r2SCAN+rVV10 run on ZrSnO4 in Cmmm finished: magnetic moment = 0.00 μB/atom
DFT-r2SCAN run on NaTc3P2 in C2/m finished: magnetic moment = 0.00 μB/atom
DFT-PBEsol run on Nb2OsB2 in P4/mnc finished: magnetic moment = 0.00 μB/atom
r2SCANh run on In26SbN27 in F-43m finished: magnetic moment = 0.00 μB/atom
DFT-r2SCAN run on CoAl2 in Fd-3m finished: magnetic moment = 0.00 μB/atom
DFT-r2SCAN run on ZrPtGe2 in P4/nmm finished: magnetic moment = 0.00 μB/atom
DFT-r2SCAN run on HoFeAl in Amm2 (remark: 4f moments left out) finished: magnetic moment = 0.24 μB/atom [experimental value: HoFeAl (MgZn2 type, P63/mmc): saturation moment per atom 2.7 μB]
DFT-r2SCAN run on Zr4AgN2 in Cmcm finished: magnetic moment = 0.00 μB/atom
DFT-r2SCAN run on Mg3IrO6 in R-3 finished: magnetic moment = 0.00 μB/atom
DFT-r2SCAN run on Pt8AuSn7S8 in P1 finished: magnetic moment = 0.00 μB/atom
DFT-r2SCAN run on MgTi3 in Pm-3m finished: magnetic moment = 0.00 μB/atom
DFT-r2SCAN run on La3AlC3 in Pmma finished: magnetic moment = 0.00 μB/atom
DFT-r2SCAN run on Ru finished: magnetic moment = 0.00 μB/atom
DFT-r2SCAN run on CrPt2 in I4/mmm finished: magnetic moment = 0.00 μB/atom
r2SCANh run on Mg7Hg8RhO16 in C2/m finished: magnetic moment = 0.02 μB/atom
DFT-HSE06 run on PuNbO4 in C2/c finished: magnetic moment = 0.00 μB/atom
r2SCAN+rVV10 run on Hg7Cd24RuTe32 in P-42m finished: magnetic moment = 0.03 μB/atom
DFT-r2SCAN run on YZr3Ir2 in Fd-3m finished: magnetic moment = 0.00 μB/atom
r2SCAN+rVV10 run on HfCd7In16Ge8As32 in I-42m (remark: the magnetic order is undecided) finished: magnetic moment = 0.02 μB/atom
DFT-r2SCAN run on Ru4Al3B2 in P4/mmm finished: magnetic moment = 0.00 μB/atom
DFT-r2SCAN run on Y2Mn2Co15 in R-3m finished: magnetic moment = 1.66 μB/atom
HSE06+D3 run on DyAsTe in Pnma (remark: 4f moments left out) finished: magnetic moment = 0.00 μB/atom
HSEsol run on Ag16Ga7Al8BSe32 in I-4 finished: magnetic moment = 0.00 μB/atom
r2SCAN+rVV10 run on Sr2CaTi3O9 in P4/mmm finished: magnetic moment = 0.00 μB/atom
DFT-r2SCAN run on Ca3La2Ag3NbF18 in Pm (remark: the magnetic order is undecided) finished: magnetic moment = 0.07 μB/atom
DFT-r2SCAN run on Mg2PtAl in P6_3/mmc finished: magnetic moment = 0.00 μB/atom
r2SCAN+U+rVV10 run on CuC2S2O6F6 in P-1 finished: magnetic moment = 0.00 μB/atom
r2SCAN+rVV10 run on AcHgBi2 in P4/mmm finished: magnetic moment = 0.00 μB/atom
r2SCAN+rVV10 run on NiGa2Se4 in P-3m1 finished: magnetic moment = 0.00 μB/atom
r2SCAN+rVV10 run on BaCu2GeSe4 in P3_121 finished: magnetic moment = 0.00 μB/atom
DFT-r2SCAN run on ScMoN2 in Pnma finished: magnetic moment = 0.00 μB/atom
r2SCAN+rVV10 run on ordered Ba0.5Ca0.5Te in R-3m finished: magnetic moment = 0.00 μB/atom